Calculated properties

Formula	Space group	System	Theory	Remark	Result
monoclinic Ga2O3	-	Ni atom occupying a Ga lattice site, q = +1 defects on Ga(oct) sites at 1E20/cm³, excl. free-carrier scattering, directional avg.	HSE06 (partly with r2SCAN force constants) + T-matrix and Boltzmann transport	the same calculation in r2SCAN missed its lab check on dopants that give free carriers; the defect's scattering is probably a little low; the change in the bonds probably reaches beyond the atoms calculated	kL (T = 300 K, boundary scattering length 20 nm) 5.31 W m⁻¹ K⁻¹; kL (T = 300 K, boundary scattering length 100 nm) 8.46 W m⁻¹ K⁻¹; kL (T = 300 K, boundary scattering length 1000 nm) 12.7 W m⁻¹ K⁻¹
hydroxylated (-111) surface of monoclinic ZrO2 with 4.5 bridging OH groups per nm²	-	surface Zr atom (bonded to 8 O; 1.9 Å below the adsorbate-free surface's top heavy atom) beside intact adsorbed CF3COOH, areal coverage of 0.75 per square nanometer	r2SCAN on r2SCAN+rVV10 geometries	at best metastable, as a reacted form is lower; a bond of the surface opens	ground-state Bader charge of Zr 2.67 e; final-state partial charge on Zr from Bader analysis, including the charge of the core hole 2.71 e
Ce-substituted InGaZnO4 (R3m, 11.1% of the Zn sublattice, 1.4×10²¹ cm⁻³)	-	crystalline, Ga and Zn in distinct layers, ordered neutral dopants, lattice constants fixed at pristine r2SCAN values, SOC neglected	LAK on r2SCAN geometries	not checked against measurements	theoretical forbidden energy gap of the dopant-free host 1.981 eV
amorphous In-Ga oxide (In:Ga = 1:1)	-	Ga atom (bonded to 5 O at 1.87 to 2.16 Å), defect-free, quenched sample 8	DFT-r2SCAN	such values missed their lab check; a learned potential made the glass	⁷¹Ga quadrupolar coupling constant C_Q -17.2 MHz; asymmetry parameter η of the electric field gradient tensor 0.44
one Sc atom on free-standing monolayer h-BN with a four-atom hole (one N and its three neighbours) whose 6 rim atoms are replaced by O	-	where it lands, in a periodic sheet of 68 atoms	r2SCAN+rVV10	-	HOMO energy relative to the vacuum level on the atom's side -2.51 eV; bottom empty electronic level, measured from the vacuum level on the side where the atom sits -1.29 eV
cubic ordered Ga0.75Al0.25P	P-43m, #215	Re atom occupying an Al lattice site, chemically ordered alloy	DD-RSH-CAM	spin-orbit coupling matters here, and is left out; less sure for a partly filled d or f shell	(+/0) thermodynamic transition level above the valence band edge 0.61 eV; (+/0) thermodynamic transition level below the conduction band edge 1.77 eV; (0/−) thermodynamic transition level above the valence band edge 1.98 eV; (0/−) thermodynamic transition level below the conduction band edge 0.40 eV
c-BN	-	H interstitial defect, μ_tot(q = 0) = 1 μB, μ_tot(q = -1) = 0 μB, q = 0 in a metastable atomic configuration	HSE06 + one-dimensional multiphonon theory	depends on where the coupling is taken; such values missed their lab check badly, and real capture can be far faster	σn (direct multiphonon, 300 K, q = 0) 6.9e-16 cm²; σn (direct multiphonon, 150 K, q = 0) 9.5e-16 cm²; σn (direct multiphonon, 450 K, q = 0) 6.3e-16 cm²; electron trapping coefficient at 300 K via direct multiphonon emission, trap charge state 0 prior to capture 1.3e-08 cm³/s; apparent activation energy for thermally activated electron capture, from σn(T) near 300 K, capture at charge 0 -0.01 eV
ZnSe:I (F-43m, [I] = 1.4×10²¹ cm⁻³, 6.25% of the Se sublattice)	-	non-SOC calculation, ordered array of neutral impurities, host at its undoped r2SCAN lattice constants	HSE06 on r2SCAN geometries	this method missed its lab check	theoretical band gap change of the undoped host at the same electron concentration in a jellium background -0.135 eV